Calculated properties

formula  space group  system  method  remark  workfunction [eV]
ScRu<sub>4</sub>Sn<sub>3</sub>  I4/mmm  (1 0 0) slab, 11.2 Å film  SOGGA  -  4.53
Sr<sub>2</sub>Mg<sub>6</sub>Zn<sub>3</sub>  P-62m  (10-10) slab, 7.4 Å film  r2SCAN+D3(BJ)-ATM  -  3.27
SrCu<sub>2</sub>AsSb  P4/nmm  (1 0 0) slab, 4.4 Å film  r2SCAN+SOC  -  3.95
MgHfZn<sub>2</sub>  Fm-3m  (1 1 0) slab, 4.6 Å film  r2SCAN+SOC  -  3.87
La<sub>2</sub>Sb  P4/nmm  (1 0 0) slab, 9.2 Å film  DFT-HSE06  -  2.87
FeCo<sub>4</sub>Ni<sub>3</sub>  R3m  (11-20) slab, 6.1 Å film  DFT-r2SCAN  -  4.31
RuIr5  P4/mmm  (110) surface, 3.8 Å film  mBEEF  -  5.81
Ti<sub>2</sub>NbSn  Ama2  (1 1 0) slab, 10.7 Å film  DFT-HSE06  -  3.83
tungsten monoboride  -  slab model of the (100) surface, about 10 Å thick, with Mo for the outermost W  DFT-r2SCAN  -  4.46
Ti<sub>2</sub>NbGe<sub>6</sub>  -  slab model of the (001) surface, about 14 Å thick ({0001} on the underlying hexagonal axes)  optB88-vdW  -  4.00
BaCa<sub>2</sub>Au<sub>2</sub>  Cmc2<sub>1</sub>  (0 1 0) slab, 14.6 Å film  DFT-HSE06  -  2.69
RuRh3  P63/mmc  (0001) surface, 8.6 Å film  GAM  -  4.99
Ca<sub>3</sub>Sn  P6<sub>3</sub>/m  (10-10) slab, 12.4 Å film  vdW-DF3-opt1  -  2.86
YPd2Sb  -  (11-20) film, about 11 Å thick (on the ordered crystal's own axes), with Ni for the outermost Pd  SG4  -  3.79
vanadium digermanide  P6<sub>2</sub>22  (11-20) slab, 4.0 Å film  r2SCAN+D3(BJ)-ATM  -  4.56
TiW<sub>2</sub>Mn  F-43m  (1 1 0) slab, 8.6 Å film  DFT-r2SCAN  doubtful  4.70
Ca<sub>2</sub>AuGa  P4/mmm  (1 1 0) slab, 5.0 Å film  mBEEF  -  2.99
Ta<sub>3</sub>In  P4/mmm  (1 1 0) slab, 7.2 Å film  DFT-PBEsol  -  4.80
CaZr<sub>4</sub>Zn<sub>5</sub>  P4/mmm  (1 1 0) slab, 9.5 Å film  DFT-HSE06  -  3.86
W<sub>2</sub>Mo  Cmcm  (0 0 1) slab, 8.9 Å film  DFT-PBEsol  -  4.85
MoCr  Pm-3m  (1 1 0) slab, 8.4 Å film  DFT-PBEsol  -  4.76
NiAl5  -  (110) film, about 8 Å thick  MS-B86bl  -  4.41
Mg<sub>5</sub>Pt<sub>6</sub>In  Immm  (0 0 1) slab, 12.5 Å film  DFT-PBEsol  -  4.22
WRu<sub>2</sub>Zn  Fm-3m  (1 1 0) slab, 4.3 Å film  DFT-r2SCAN  -  4.89